First-principles data

Formula & Space group & Method & Calculated band gap E$_{g}$ [eV] \\
\hline
potassium tetrafluoroargentate (KAgF$_{4}$) & I4/mcm, tetragonal & QSGW & 7.79 \\
IrInSr$_{2}$O$_{6}$ & C2/m, monoclinic & r2SCAN meta-GGA & 0.22 \\